Computed values

* O6SnSr2Ti [P4/mmm]: DFT-PBEsol mean atomic volume 12.7 Å³/atom
* Cd2SeTe [Cm], +2% biaxial strain in the (001) plane, other dimensions held: DFT-PBEsol (remark: doubtful: the gap is so narrow that the bands may be inverted) harmonic average of the effective mass of holes over crystal directions 0.113 m₀